Relaxed structures from a DFT study of Ti on Hf's site next to interstitial F in HfO2 (P21/c)

They can include metastable forms, forms that only their symmetry keeps from distorting, and reference structures, such as a clean host or a free molecule. Many lattices were held, and may come from another functional. Learned potentials proposed many of the starting structures, and made any amorphous part.

A supercell with the defect (1 F, 47 Hf, 96 O and 1 Ti atoms, charge -2, net moment 1 μB), relaxed in HSE06:
145
Lattice="-4.2489 10.3633 -5.2169 4.2489 10.3633 5.2169 11.0918 -5.1816 -5.2374" pbc="T T T"
Hf 7.752 5.397 -8.934
O 6.242 6.461 -7.977
O 6.642 3.837 -7.735
O 6.686 9.052 -7.724
F 4.456 7.951 -7.344
O 8.515 6.072 -7.052
O 8.474 0.865 -7.03
O 3.248 5.892 -6.963
O 8.493 11.239 -7.04
Hf 5.072 4.969 -6.748
Hf 4.987 10.074 -6.747
Hf 7.308 2.397 -6.33
Hf 2.362 7.636 -6.274
Hf 7.263 7.551 -6.311
O 9.036 3.47 -6.055
O 9.029 -1.755 -6.041
O 3.929 3.416 -6.045
O 9.011 8.648 -6.032
O -1.235 8.654 -6.021
O 3.583 9.151 -5.61
O 5.738 1.252 -5.363
O 10.848 1.259 -5.354
O 5.752 6.401 -5.362
O 10.876 6.449 -5.363
O 0.694 6.483 -5.35
O 0.642 11.628 -5.368
O 5.722 11.587 -5.362
O 10.852 -3.923 -5.342
O 10.845 11.614 -5.348
O 6.205 3.925 -5.121
O 1.031 9.109 -5.095
O 6.162 9.063 -5.124
O 8 1.824 -4.444
O 3.029 6.9 -4.445
O 8.058 6.898 -4.444
O -2.154 12.07 -4.432
O 2.95 12.065 -4.446
O 8.025 12.072 -4.43
Hf 9.76 7.99 -4.168
Hf 9.741 13.162 -4.154
Hf 9.705 -2.366 -4.078
Hf 4.652 2.81 -4.148
Hf 9.751 2.826 -4.143
Hf -0.458 7.983 -4.138
Ti 4.584 8.055 -4.098
Hf -0.444 13.164 -4.146
Hf 4.649 13.159 -4.145
Hf 6.883 0.259 -3.751
Hf 11.957 0.203 -3.695
Hf 1.791 5.437 -3.721
Hf 6.832 5.442 -3.717
Hf 11.991 5.404 -3.709
Hf 1.834 10.531 -3.71
Hf 6.831 10.534 -3.723
Hf 11.982 10.575 -3.708
Hf 6.853 15.744 -3.695
O 8.69 -0.625 -3.618
O 3.479 4.313 -3.424
O 8.58 4.336 -3.43
O -1.633 9.475 -3.403
O 8.587 9.49 -3.437
O 3.48 14.667 -3.407
O 8.59 14.685 -3.439
O 3.428 9.409 -3.205
O 10.428 6.525 -2.753
O 0.234 11.681 -2.75
O 5.3 16.886 -2.764
O 5.289 1.346 -2.748
O 10.438 1.372 -2.737
O 0.199 6.506 -2.735
O 5.306 6.519 -2.7
O 5.3 11.687 -2.736
O 10.418 11.692 -2.749
O 5.826 -1.31 -2.507
O 0.678 3.854 -2.498
O 5.785 3.857 -2.509
O 10.892 3.867 -2.504
O 0.677 9.015 -2.484
O 10.895 9.029 -2.518
O 5.831 9.07 -2.468
O 0.68 14.204 -2.499
O 5.771 14.186 -2.51
O 7.631 0.951 -1.901
O 2.506 0.875 -1.81
O 12.723 6.048 -1.819
O 2.512 6.077 -1.825
O 7.624 6.082 -1.834
O 7.612 11.23 -1.831
O 2.535 11.27 -1.809
O 2.523 16.427 -1.814
Hf 9.317 4.972 -1.55
Hf 9.32 10.144 -1.552
Hf 4.229 -0.225 -1.527
Hf -0.899 4.949 -1.506
Hf 4.231 4.991 -1.539
Hf 4.227 10.121 -1.492
Hf -0.88 10.158 -1.538
Hf -0.903 15.315 -1.529
Hf 4.261 15.366 -1.531
Hf 1.321 2.385 -1.072
Hf 6.438 2.378 -1.113
Hf 11.532 2.354 -1.104
Hf 1.328 7.555 -1.069
Hf 6.427 7.563 -1.109
Hf 11.551 7.555 -1.104
Hf 1.357 12.74 -1.095
Hf 6.447 12.724 -1.101
Hf 1.323 17.913 -1.079
O 3.047 3.474 -0.807
O 8.145 3.485 -0.802
O 13.26 3.455 -0.818
O 8.159 8.647 -0.812
O 3.058 13.861 -0.79
O 3.013 8.668 -0.715
O 4.868 6.447 -0.103
O 9.979 6.434 -0.146
O 4.887 11.637 -0.098
O 0.235 3.917 0.122
O 5.361 3.937 0.106
O 10.458 3.912 0.105
O 0.236 9.115 0.127
O 5.351 9.103 0.137
O 10.47 9.105 0.09
O 0.243 14.292 0.112
O 5.368 14.312 0.108
O 0.229 19.46 0.119
O 2.068 6.882 0.811
O 7.189 6.898 0.784
O 12.264 6.894 0.788
O 2.089 12.085 0.803
O 7.189 12.074 0.792
O 2.075 17.243 0.792
Hf 3.774 7.984 1.107
Hf 8.911 7.987 1.072
Hf 3.802 13.188 1.083
Hf 6.024 5.402 1.523
Hf 6.013 10.585 1.537
O 2.617 4.3 1.807
O 2.604 9.491 1.836
O 7.729 9.481 1.81
O 2.605 14.667 1.823
O 4.454 6.507 2.505
O 4.443 11.702 2.503
O 4.912 9.029 2.735
Hf 3.349 10.149 3.713
